First-principles data

[r²SCAN] zinc atom in place of scandium at the Σ5 [001](210) symmetric tilt grain boundary in L12 Al3Sc, most favorable segregation site, 1 solute per 1.12 nm²: d_min(Zn-Al) at the Zn solute = 2.58 Å, d_min(Zn-Sc) at the Zn solute = 2.82 Å, zinc solute atomic volume from Voronoi analysis = 17.0 Å3